First-principles data

alpha-quartz silicon(IV) oxide, F_O–S_O, charge 0, spin 1/2, about C1 symmetry, nucleus: S with 2 Si at 2.07 to 2.11 Å, part of the defect, 2.11 Å from the atom with the most spin by DD-PBE0 on HSE06 geometries (remark: this charge is never the stable one; the isotropic part lacks core polarization) → isotropic hyperfine parameter a for ³³S 11.2 MHz, dipolar part T of the ³³S hyperfine tensor (A∥ = A_iso + 2T) 15.9 MHz
wurtzite aluminium nitride, S_N–V_Al, charge +1, spin 3/2, about Cs symmetry, nucleus: S with 3 Al at 2.26 to 2.30 Å, part of the defect, 2.93 Å from the atom with the most spin by r²SCAN on HSE06 geometries (remark: the ground state is unsure; the isotropic part lacks core polarization) → isotropic hyperfine parameter a for ³³S 36.5 MHz, dipolar part T of the ³³S hyperfine tensor (A∥ = A_iso + 2T) 3.66 MHz